First-principles data

- Ba3Cu2Sn7 (Cmmm): r2SCAN DOS at the Fermi level 0.40 per eV per atom
- TbDy2YN4 (P2/m): r2SCAN electron m* (∥ b) 0.18 m₀, [10−1]-direction electron mass 0.19 m₀, [101]-direction electron mass 0.20 m₀